First-principles data

Within r2SCAN, vacancy-mediated migration of titanium in tantalum (Ta) [Im-3m, no. 229] (replacing tantalum, with a tantalum-site vacancy as its partner) (remark: not checked against measurements) is found to have an E_m (3D) of 0.80 eV, a peak energy of the highest impurity–vacancy exchange step, measured from the most strongly bound impurity–vacancy pair of 0.57 eV and an E_b(solute–vacancy), with E_b > 0 for attraction of 0.18 eV.

Within PBEsol (partly with r²SCAN force constants) + T-matrix and Boltzmann transport, substitutional iron on the silicon site (Fe_Si) in 4H-silicon carbide (4H, Si(h) site, charge state -1, 5 unpaired electrons, free-carrier scattering neglected, defect concentration 1×10²⁰ cm⁻³, directionally averaged) (remark: the same calculation in r2SCAN missed its lab check on dopants that give free carriers; the defect's scattering is probably a little low; leaves out scattering by the defect's spin or reorientation) is found to have a 200 K lattice thermal conductivity of 388 W m⁻¹ K⁻¹, a 400 K lattice thermal conductivity of 154 W m⁻¹ K⁻¹ and a 600 K lattice thermal conductivity of 102 W m⁻¹ K⁻¹.

Tetrakis(dimethylamido)hafnium adsorbed on a full inhibitor layer of butylphosphonic acid (bound by BuPO3H2 + OH* → PC4H10O3* + H2O; 4.5 per nm²) on hydroxylated m-ZrO2(-111) with 4.5 bridging OH/nm² (slab cell with a surface area of 1.33 nm²) was studied in transition-state theory on rev-vdW-DF2//r²SCAN+rVV10 (remark: not checked against measurements; the reference layer relaxed to a lower form; with estimated vibrations), where its common logarithm of k_des in s⁻¹ for the molecularly adsorbed species leaving intact at 150 °C equals 12.9.

TiI4* on Si-terminated C54-TiSi2(111) was studied in detailed balance with unit sticking on r²SCAN+rVV10//rev-vdW-DF2 (remark: the same calculation in rev-vdW-DF2 missed its lab check on binding energies; some starts fell apart, so it may be short-lived), where its lg(k_des/s⁻¹) at T = 200 °C equals 2.9, its lg(k_des/s⁻¹) at T = 300 °C equals 5.3 and its lg(k_des/s⁻¹) at T = 400 °C equals 7.0.

Within one-shot HSE06 on r²SCAN+rVV10 orbitals and geometries, a free-standing (100)-cut membrane of rutile-structured SnO2 (P42/mnm) comprising 2 cationic layers (zero adsorbate coverage) (remark: this method missed its lab check; the k-mesh can miss a band edge) is found to have an E_vac − E_VBM(bulk) averaged over both surfaces of 9.07 eV.

Within transition-state theory on optB88-vdW//r²SCAN+rVV10, tetrakis(dimethylamido)hafnium adsorbed on a full inhibitor layer of methanesulfonic acid (bound by MeSO3H → CH3SO3* + ½ H2; 5.7 per nm²) on clean Ru(0001) (lateral cell area 1.57 nm², under 10 Pa of gas) (remark: not checked against measurements; with estimated vibrations) is found to have a log10 θ_eq of the intact molecule at 250 °C, neglecting reactions of -7.8.

Within rev-vdW-DF2, CH3N(CH)CH2* dissociation into CH3NCH* and CH2* on Cu(111) is found to have a length of the breaking N-C bond in the transition state of 2.08 Å, a magnitude of the TS imaginary frequency with the slab atoms held fixed of 376 cm⁻¹, a net adsorbate charge at the transition state from Bader analysis of -0.62 e and a ΔE_ZPE‡ for the forward reaction of -0.14 eV.

Within r²SCAN+rVV10, fluorinated m-HfO2(001) (7.6 bridging F nm⁻²) after exchange of 1.9 O nm⁻² for 2 F apiece (A = 1.05 nm² per surface cell) (remark: the starting surface has a lower form) is found to have an average Bader charge on added F atoms coordinated to 2 Hf of -0.74 e and an average F-Hf distance for added F with 2 bonded Hf neighbors of 2.070 Å.

Within PBE0-D3(BJ) on r²SCAN+rVV10 geometries, one H2 molecule in amorphous silicon oxycarbide with 9% C and no H (modelled as Si42C10O64) (at one cell's lowest site, centred 3 Å from the nearest atom of the undisturbed glass, closest contacts H to O 2.71 Å and H to O 2.94 Å) (remark: not checked against measurements; the glass is a bond-switching model) is found to have an E_sol (vs. free gas, < 0 if bound) of -0.15 eV.

Within HSE06, an interstitial aluminum atom (Al_i) in 3C-gallium phosphide (chemical potentials referenced to the elemental phases) (remark: a lower state may be missing; not checked against measurements) is found to have a defect formation energy of the +3 charge state for E_F at the valence band edge of 0.63 eV and a defect formation energy of the -1 charge state for E_F at the valence band edge of 6.25 eV.

the SiH(OH)2-NHSiH3 + H3O⁺ acid hydrolysis reaction in water (Si–N cleavage, silicon nitride cluster model) (associative pathway, 3 additional explicit waters, etchant concentration 1 mol/L) was studied in ωB97M-V/SMD//B3LYP-D4 (remark: this method missed its lab check; the change with temperature is unreliable; the vibrations don't confirm a saddle; ωB97M-V's Si-N barriers are far below those from measured etch rates), where its Gibbs energy of activation at 80 °C taken as the largest increase from the reactants or any preceding minimum equals 48.8 kJ mol⁻¹, its log10 of the Eyring rate constant per bond (s⁻¹) at 80 °C and 1 M etchant equals 5.6, its Gibbs energy of activation at 160 °C taken as the largest increase from the reactants or any preceding minimum equals 64.1 kJ mol⁻¹ and its log10 of the Eyring rate constant per bond (s⁻¹) at 160 °C and 1 M etchant equals 5.2.

The etch step *Ga + *OH + HF(g) → *Ga-F + H2O(g) (HF turning OH into H2O) on hydroxylated β-Ga2O3(010), with 5.8 terminal OH and 5.8 bridging OH per nm² (1.37 nm² slab model) was studied in HSE06-D3(BJ)//r²SCAN+rVV10 (remark: not checked against measurements), where its intrinsic activation barrier (referenced to the adsorbed reactants) equals 0.23 eV, its TS energy relative to isolated reactants equals -0.55 eV and its reverse barrier from the adsorbed products equals 0.48 eV.

thermal ALD of molybdenum films on Mo(110) from Mo(CH2CHCHCH2)3, with O3 as the second reactant (doses: 10 Pa for 2 s then 100 Pa for 10 s, with 5 s purges) was studied in a mean-field microkinetic model on RPBE//rev-vdW-DF2 (worse than guessing on published processes) (remark: this model missed its lab check; depends on steps whose barriers are unknown; the precursor already loosens a ligand as it lands; the model has no sink for the precursor's carbon, so any that stays limits growth; saturation is unsure, as dense layers rebuild the surface; self-limited growth, with solid Mo4O11 favoured), where its net GPC (Mo, 300 °C) equals 1.2 atoms/nm².

Within HSE06, an interstitial vanadium atom in diamond cubic silicon (charge +1, spin 2, about D2d symmetry, nucleus: Si with 4 Si at 2.35 to 2.36 Å, 5.95 Å from the atom with the most spin, mean of 8 alike) (remark: the ground state is unsure; the isotropic part lacks core polarization) is found to have an isotropic part of the ²⁹Si hyperfine tensor of -2.66 MHz and an A_dip(²⁹Si) (A∥ = A_iso + 2A_dip) of -0.17 MHz.

Within r²SCAN+rVV10, the etch step *Al + *NH2 + HF(g) + NH3(g) → *Al-F + NH3(g) + NH3(g) (HF turning NH2 into NH3, with NH3 as the proton's relay) on AlN(0001) with 0.75 ML NH2 and 0.25 ML NH3 on the top-layer Al sites (1.00 nm² slab model) (remark: the polar slab has an unscreened field) is found to have a Δμ_⊥ per cell (outward positive, post-step minus pre-step surface, any gas product gone) of -0.20 e Å.

Within HSE06 on r²SCAN geometries, a Zn atom (bonded to 4 O; 2.43 Å from the defect) at interstitial H (charge +1; as a hydroxyl; nearest metals Zn at 2.4 Å, In at 2.6 Å, In at 2.9 Å, In at 3.1 Å and Ga at 3.2 Å) in amorphous InGaZnO4 of low density (5.24 g/cm³) (remark: such values missed their lab check; a learned potential made the glass) is found to have a C_Q(⁶⁷Zn) of -22.0 MHz.

the solution-phase equilibrium H2O2 + [Zr(OH)2(H2O)6]²⁺ ⇌ [Zr(O2)(H2O)6]²⁺ + 2 H2O (solvent: water) (ligand, in any protonation state: peroxide) was studied in LC-ωPBE-D3(BJ)/SMD//B3LYP-D4 with no outer waters (remark: not checked against measurements, and ωB97M-V/SMD's mean absolute error on binding constants is 8.1 log units), where its log K value for the reaction at 25 °C equals 6.1.

Within r²SCAN+rVV10//rev-vdW-DF2, the reaction CHC(CF3)O* → CC(CF3)O* + H* on Rh(111) (remark: the same calculation in rev-vdW-DF2 missed its lab check; the slab's lower magnetic state isn't used) is found to have an energy barrier for the surface reaction from the adsorbed initial state of 0.52 eV.

Vacancy-mediated migration of tungsten in titanium diboride (TiB2) [P6/mmm, no. 191] (replacing titanium, with a titanium-site vacancy as its partner) was studied in optB86b-vdW on r²SCAN geometries (remark: not checked against measurements; may not be converged with the cell's size), where its E_b(solute–vacancy), with E_b > 0 for attraction equals 0.55 eV.

Within scalar-relativistic r²SCAN, an isolated neutral N–Co atom pair (lowest electronic state found, unrestricted calculation) is found to have a ⟨S²⟩ at 0.9 Å of 2.00, a ⟨S²⟩ at 1 Å of 2.00, a ⟨S²⟩ at 1.1 Å of 2.00, a ⟨S²⟩ at 1.2 Å of 2.00, a ⟨S²⟩ at 1.3 Å of 2.01 and a ⟨S²⟩ at 1.4 Å of 6.01.

1,2,4-triazole adsorbed on clean W(110) (lateral cell area 1.13 nm², under 10 Pa of gas) was studied in transition-state theory on rev-vdW-DF2//r²SCAN+rVV10 (remark: this method missed its lab check on desorption), where its log10 θ_eq of the intact molecule at 250 °C, neglecting reactions equals 0.0.

Within rev-vdW-DF2, Ti in place of one Si atom 2.7 Å below the Si-terminated IrSi(011) surface (axes b < a < c) is found to have a vertical offset of Ti above the highest atoms of the clean substrate of -2.41 Å, a shift of Ti from its lattice site of 0.27 Å, a nearest Ti–Ir separation of 2.40 Å, a nearest Ti–Si separation of 2.87 Å, a Bader net atomic charge Q(Ti) of 1.45 e and a maximum relaxation distance of any host atom of 0.39 Å.

The band of the symmetric C-H stretch of CH3 bonded to Si (3 modes per cell) at the reacting site after the step O-H* + SiMe3Cl → O-SiMe3* + HCl on hydroxylated α-Al2O3(0001) slab bearing 15.3 bridging OH per square nanometer of surface (A_cell = 1.4 nm²) was studied in PBEsol (remark: the product may have lower forms), where its d_avg of the bonds involved in the stretching mode equals 1.105 Å.

Within transition-state theory on optB88-vdW//r²SCAN+rVV10, the reaction O-H* + MoOF4 → O-MoOF3* + HF at a full inhibitor layer of bis(dimethylamino)dimethylsilane (bound by SiMe2(NMe2)2 + H* → SiC4H12N* + C2H7N; 2.1 per nm²), less one molecule per cell, on OH-terminated amorphous SiO2 (4.1 OH nm⁻²) (lateral cell area 1.45 nm², under 10 Pa of gas) (remark: not checked against measurements; one patch of a glass that a learned potential made; the reference layer relaxed to a lower form; the slab has a lower form; with estimated vibrations) is found to have a log10(net TOF / s⁻¹) at 250 °C, without competing reactions of -0.3, a log10(net TOF / s⁻¹) at 400 °C, without competing reactions of -0.4 and a log10(net TOF / s⁻¹) at 550 °C, without competing reactions of -0.4.

gaseous [ZnCl2]2 (name: zinc dichloride dimer) was studied in ωB97M-V//ωB97X-D3(BJ), where its Cl 3p character of the orbital vacated on vertical ionization equals 96 % and its RMS radius of the vertically ionized orbital equals 1.8 Å.

SiBrCl3 surface species on a NbSi2(10-12) slab with silicon termination was studied in rev-vdW-DF2, where its chlorine–silicon bond length in the adsorbate equals 2.04 Å and its silicon–bromine bond length in the adsorbate equals 2.21 Å.

Within transition-state theory on r²SCAN+rVV10, the reaction N-H* + WF6 → N-WF5* + HF at a full inhibitor layer of acetic acid (bound by AcOH + NH2* → C2H3O2* + NH3; 4.3 per nm²), less one molecule per cell, on a-Si3N4 surface bearing 4.3 NH2 groups and 4.3 NH groups per nm² (lateral cell area 1.16 nm², under 10 Pa of gas) (remark: not checked against measurements; its edge-sharing tetrahedra may be unusually reactive; one patch of a glass that a learned potential made; the slab has a lower form; with estimated vibrations) is found to have a log10 k_des (k_des in s⁻¹) for the gaseous product at 400 °C of 10.7 and a log10 of the reactive sticking probability at 400 °C of -7.3.

Within rev-vdW-DF2 on r²SCAN+rVV10 geometries, one Kr atom in Si2N2O in non-crystalline form (remark: not checked against measurements; a learned potential made the glass; in some cells counted from a lower form of the glass) is found to have a median percolation barrier for diffusion through 5 glass cells, each measured from its deepest site of 5.25 eV.

the gas-phase reaction Al(CH3CH(CH3)O)(C2H5)2 → AlH(CH3CH(CH3)O)(C2H5) + C2H4 was studied in ωB97M-V//PBE0-D3(BJ) (remark: this method missed its lab check on main-group barriers), where its activation enthalpy at 298 K (one step) equals 150.3 kJ mol⁻¹.

an isolated neutral Ar–Sb atom pair (lowest-lying electronic state obtained) was studied in scalar-relativistic r²SCAN, where its energy separation of the two lowest-lying electronic configurations found at an internuclear distance of 0.3 Å equals 0.61 eV, its energy separation of the two lowest-lying electronic configurations found at an internuclear distance of 0.35 Å equals 0.95 eV, its energy separation of the two lowest-lying electronic configurations found at an internuclear distance of 0.4 Å equals 0.01 eV, its energy separation of the two lowest-lying electronic configurations found at an internuclear distance of 0.5 Å equals 0.36 eV, its energy separation of the two lowest-lying electronic configurations found at an internuclear distance of 0.7 Å equals 0.88 eV and its energy separation of the two lowest-lying electronic configurations found at an internuclear distance of 0.8 Å equals 0.26 eV.

the gas-phase dissociative electron attachment e⁻ + Ta(NEt)Br3 → Ta(NEt)Br2 + Br⁻ was studied in r²SCAN-D4//ωB97X-D3(BJ) (remark: not checked against measurements), where its thermodynamic threshold energy at 0 K equals 0.98 eV.

Within r²SCAN+rVV10//rev-vdW-DF2, Co(Me-amd) adsorbed on Co/Si-terminated CoSi2(110) (Me-amd: N,N'-dimethylacetamidinate) (remark: the same calculation in rev-vdW-DF2 missed its lab check) is found to have an energy of formation from Co(s), CH4(g), NH3(g) and H2(g) of 2.49 eV.